Computed values

With DFT-HSE06, we obtain for Cs2PbSe2O8 [R-3m] a calculated band gap E$_{g}$ of 5.2 eV.